Computed values

PW91 predicts that the (001) surface of NiAl2 [Immm] (8.0 Å film) (remark: doubtful: it includes the strain energy of another functional's geometry) has a surface energy of 1.5 J/m2.
DFT-PBE gives a (111)-oriented Mn surface [Fm-3m] (t_film = 14.2 Å) (remark: doubtful) a surface energy of 2.6 J/m2.
DFT-PBE gives a (11-20)-oriented As1 Ga3 P1 Sb1 surface [P3m1] (t_film = 8.1 Å) (remark: doubtful: it includes the strain energy of another functional's geometry) a surface energy of 0.5 J/m2.
MACE-MPA-0 (machine-learned potential) predicts that the (100) surface of BaAl4 [I4/mmm] (11.3 Å film) has a surface energy of 0.7 J/m2.
AM05 predicts that a (010)-oriented Ni1 Pd1 Si2 surface [Pmc21] (t_film = 11.9 Å) (remark: doubtful: it includes the strain energy of another functional's geometry) has a surface energy of 2.0 J/m2.
DFT (LDA) predicts that the (100) surface of TiNiGe2 [Pmn21] (5.8 Å film) (remark: doubtful: it includes the strain energy of another functional's geometry) has a surface energy of 1.5 J/m2.
MACE-MPA-0 (machine-learned potential) gives a (11-20)-oriented Co1 Fe1 surface [R-3m] (t_film = 6.2 Å) a surface energy of 2.3 J/m2.
PET-MAD-S 1.6 (machine-learned potential) gives a (001)-oriented Al3 Ru2 surface [I4/mmm] (t_film = 7.2 Å) a surface energy of 1.5 J/m2.
PET-OMAD-S (machine-learned potential) gives a (100)-oriented Al4 Cu1 Rh1 surface [I422] (t_film = 6.0 Å) a surface energy of 1.7 J/m2.
DFT-PBEsol gives a (10-10)-oriented N1 W1 surface [P63/mmc] (t_film = 9.8 Å) a surface energy of 2.3 J/m2.
DFT-PBEsol predicts that the (111) surface of ceria (CeO2) [Fm-3m] (12.5 Å film) has a surface energy of 0.8 J/m2. In the lab, CeO2 (Fm-3m) shows a mean surface energy of 0.86 J/m² (surface enthalpy, hydrated surface, averaged over facets, calorimetry on nanoparticles).
DFT-PBEsol predicts that a (100)-oriented In1 N4 Sc2 Y1 surface [I4/mmm] (t_film = 7.0 Å) has a surface energy of 1.1 J/m2.
DFT-PBE predicts that a (100)-oriented orthorhombic MgSiN2 surface (t_film = 8.0 Å) has a surface energy of 1.8 J/m2.
DFT-r2SCAN gives a (110)-oriented Fe1 Sb1 V1 surface [F-43m] (t_film = 10.1 Å) (remark: doubtful: it includes the strain energy of another functional's geometry) a surface energy of 2.1 J/m2.
MACE-MPA-0 (machine-learned potential) gives a (010)-oriented O5 Ta2 surface [Pmmn] (t_film = 13.1 Å) (remark: doubtful) a surface energy of 0.7 J/m2.
DFT-PBE predicts that a (110)-oriented Ni1 Sb1 Zn1 surface [F-43m] (t_film = 10.3 Å) (remark: doubtful: it includes the strain energy of another functional's geometry) has a surface energy of 1.0 J/m2.
DFT-r2SCAN gives a (100)-oriented beta-SrSi2 surface (t_film = 8.8 Å) (remark: doubtful: it includes the strain energy of another functional's geometry) a surface energy of 0.9 J/m2.
DFT (LDA) predicts that a (11-20)-oriented TiP-type ZrAs surface (t_film = 9.5 Å) (remark: doubtful: it includes the strain energy of another functional's geometry) has a surface energy of 1.8 J/m2.
DFT-PBEsol predicts that a (100)-oriented As1 In3 P1 Sb1 surface [Imm2] (t_film = 4.4 Å) (remark: doubtful: it includes the strain energy of another functional's geometry) has a surface energy of 0.5 J/m2.
revPBE gives the (010) facet of hessite (Ag2Te) (t_film = 6.6 Å) (remark: doubtful: it includes the strain energy of another functional's geometry) a surface energy of 0.2 J/m2.
DFT (LDA) gives the (11-20) surface of Ca3S2Se [P-6m2] (10.0 Å film) (remark: doubtful: it includes the strain energy of another functional's geometry) a surface energy of 0.9 J/m2.
DFT-PBE predicts that a (10-10)-oriented N1 Zr1 surface [P63/mmc] (t_film = 8.3 Å) has a surface energy of 2.0 J/m2.
DFT-PBE predicts that the (001) surface of rock-salt LuBi [Fm-3m] (15.5 Å film) has a surface energy of 0.5 J/m2.
r2SCAN+D3(BJ) gives a (100)-oriented Ag2 Si2 Sr1 surface [I4/mmm] (t_film = 8.8 Å) (remark: doubtful: it includes the strain energy of another functional's geometry) a surface energy of 1.3 J/m2.